Calculated properties

PbZrMg2O6 (R3), (0001) in-plane biaxial strain of +3% | r2SCAN meta-GGA | strain-induced change in total energy: 19.94 meV/atom | average in-plane normal stress (+ tensile, − compressive): 9.032 GPa
NpGa3 (P4/mmm), +1.5% uniaxial strain along [110] | PET-OMat-S (machine-learned potential) (remark: not the ground state) | strain-induced change in total energy: 1.472 meV/atom | uniaxial normal stress (compression negative): 1.593 GPa
Ta2Mo9 (C2/m), +2.25% shear strain between [001] and [010] | EAM (force field) | strain-induced change in total energy: 2.744 meV/atom | σ_shear: 2.448 GPa
Ba4NiAgO8 (Cmmm), +2% uniaxial strain along [100], other dimensions held | PET-OMat-S (machine-learned potential) | strain-induced change in total energy: 2.656 meV/atom | uniaxial normal stress (compression negative): 2.580 GPa
Sn4ZnPt3La2 (P-4m2), (001) in-plane biaxial strain of +3% | r2SCAN meta-GGA (remark: doubtful) | strain-induced change in total energy: 11.44 meV/atom
Pb4Mg2Se5Te (P-3m1), +1.2% biaxial strain in the (11-20) plane | PET-OMAD-S (machine-learned potential) | strain-induced change in total energy: 2.043 meV/atom | average in-plane normal stress (+ tensile, − compressive): 1.007 GPa
InCs2Cl5 (P4/mmm), uniaxial ε_[100] = +1%, ε⊥ = 0 | r2SCAN meta-GGA | strain-induced change in total energy: 0.225 meV/atom | uniaxial normal stress (compression negative): 0.196 GPa
ZrPdAuIn (F-43m), -2% biaxial strain in the (111) plane | MACE-MPA-0 (machine-learned potential) | strain-induced change in total energy: 9.794 meV/atom | average in-plane normal stress (+ tensile, − compressive): -4.250 GPa
Al2Ga4As3Sb3 (P3m1), (0001) in-plane biaxial strain of -3% | DFT (PBEsol) | strain-induced change in total energy: 20.54 meV/atom | average in-plane normal stress (+ tensile, − compressive): -4.367 GPa
β-indium monoselenide (P6_3/mmc), applied [11-20]–[1-100] shear of +2.25% | PET-MAD-S 1.6+D3(BJ) (machine-learned potential) | strain-induced change in total energy: 1.035 meV/atom | σ_shear: 0.504 GPa
spinel Cr2CuSe4, uniaxial ε_[111] = -2.25%, ε⊥ = 0 | PET-OMat-S (machine-learned potential) | strain-induced change in total energy: 3.532 meV/atom | uniaxial normal stress (compression negative): -2.630 GPa
CdMgSSe (R3m), uniaxial strain ∥ [0001]: -1.5% | MACE-MPA-0 (machine-learned potential) | strain-induced change in total energy: 1.149 meV/atom | uniaxial normal stress (compression negative): -0.910 GPa
SnPt4Sc5 (P4/mmm), uniaxial ε_[100] = +2.4%, ε⊥ = 0 | MACE-MPA-0 (machine-learned potential) | strain-induced change in total energy: 4.172 meV/atom | uniaxial normal stress (compression negative): 2.948 GPa
Cs2InBiI6 (R3), +2.25% shear strain between [1-100] and [0001] | SevenNet-0 (machine-learned potential) (remark: doubtful: it relaxed to a cell whose proportions differ from the given one's by over 8%) | strain-induced change in total energy: 0.450 meV/atom | σ_shear: 0.066 GPa
anti-CdI2-type dititanium oxide, uniaxial strain ∥ [1-100]: -3% | CHGNet 0.3.0 (machine-learned potential) | strain-induced change in total energy: 2.622 meV/atom | uniaxial normal stress (compression negative): -2.384 GPa
TiScNa2O4 (P2/m), (001) in-plane biaxial strain of +1.6% | MACE-MPA-0 (machine-learned potential) | strain-induced change in total energy: 4.352 meV/atom | average in-plane normal stress (+ tensile, − compressive): 3.690 GPa
CoCr3 (Pm-3n), uniaxial ε_[001] = +1.6%, ε⊥ = 0 | MEAM (force field) | strain-induced change in total energy: 3.691 meV/atom | uniaxial normal stress (compression negative): 5.871 GPa
copper zinc silicon selenide (Pmn2_1), (010) in-plane biaxial strain of -1% | DFT (PBEsol) | strain-induced change in total energy: 1.717 meV/atom | average in-plane normal stress (+ tensile, − compressive): -1.282 GPa
CuNi3Fe2 (P4/mmm), (110) in-plane biaxial strain of +0.75% | SevenNet-0 (machine-learned potential) | strain-induced change in total energy: 0.480 meV/atom | average in-plane normal stress (+ tensile, − compressive): 0.910 GPa
IrTi (P4/mmm), uniaxial strain ∥ [001]: -1.6% | WC (remark: doubtful) | strain-induced change in total energy: 3.235 meV/atom
alpha-titanium, (11-20) in-plane biaxial strain of +1% | PET-OMat-S (machine-learned potential) | strain-induced change in total energy: 2.576 meV/atom | average in-plane normal stress (+ tensile, − compressive): 2.024 GPa
Sr2Si3 (Cmcm), (001) in-plane biaxial strain of -2.4% | DFT (PBEsol) | strain-induced change in total energy: 8.035 meV/atom | average in-plane normal stress (+ tensile, − compressive): -2.301 GPa
In3VO7 (R3m), -2% biaxial strain in the (0001) plane | r2SCAN meta-GGA | strain-induced change in total energy: 3.034 meV/atom | average in-plane normal stress (+ tensile, − compressive): -1.399 GPa
NiMn4C2As (P-6m2), (11-20) in-plane biaxial strain of +0.8% | r2SCAN meta-GGA (remark: doubtful) | strain-induced change in total energy: 0.933 meV/atom | average in-plane normal stress (+ tensile, − compressive): 1.299 GPa
Ir3Co3Cr2 (Fmmm), uniaxial strain ∥ [100]: +1.5% | SevenNet-l3i5 (machine-learned potential) | strain-induced change in total energy: 0.876 meV/atom | uniaxial normal stress (compression negative): 1.559 GPa
AlInB8P6Sb4 (Pm), +2% uniaxial strain along [010], other dimensions held | r2SCAN meta-GGA | strain-induced change in total energy: 4.276 meV/atom | uniaxial normal stress (compression negative): 4.181 GPa
GaZn2LiS4 (I-42m), (100) in-plane biaxial strain of -0.8% | r2SCAN meta-GGA | strain-induced change in total energy: 0.695 meV/atom | average in-plane normal stress (+ tensile, − compressive): -0.687 GPa
sodium chromate (R-3), (0001) in-plane biaxial strain of -1% | DFT (PBEsol) | strain-induced change in total energy: 0.634 meV/atom | average in-plane normal stress (+ tensile, − compressive): -0.674 GPa
MnRh5Cu2 (I4/mmm), -0.8% biaxial strain in the (100) plane | HSE06 hybrid DFT (remark: doubtful) | strain-induced change in total energy: 1.293 meV/atom | average in-plane normal stress (+ tensile, − compressive): -2.000 GPa
cubic antiperovskite SnBa3O, (001) in-plane biaxial strain of +3% | WC | strain-induced change in total energy: 14.61 meV/atom | average in-plane normal stress (+ tensile, − compressive): 2.373 GPa
ZrIr7 (Fm-3m), +2% uniaxial strain along [110] | PET-OMat-S (machine-learned potential) | strain-induced change in total energy: 8.097 meV/atom | uniaxial normal stress (compression negative): 8.441 GPa
Cu3Pt (Pmm2), uniaxial strain ∥ [010]: -1% | MEAM (force field) (remark: doubtful: it relaxed to a cell whose proportions differ from the given one's by over 8%) | strain-induced change in total energy: 0.685 meV/atom | uniaxial normal stress (compression negative): -1.705 GPa